Calculated properties

crystal  space group  case  theory  remark  result
Ni4Zn3Ge  No. 139  (100) facet, 9.6 Å film  HSE06  doubtful: it includes the strain energy of another functional's geometry  E_surf 1.43 J m⁻²
Ca4RhAg3  No. 166  (10-10) facet, 7.3 Å film  PET-OMAD-S (machine-learned potential)  -  E_surf 0.76 J m⁻²
Ba2MgF6  No. 164  (10-10) facet, 14.9 Å film  PBEsol  -  E_surf 0.62 J m⁻²
In4GaP4As  I-4m2  neutral In vacancy (next to 2 As and 2 P), 30-atom cell, from the pure elements  HSE06  doubtful: it includes the strain energy of another functional's geometry  defect formation energy 3.49 eV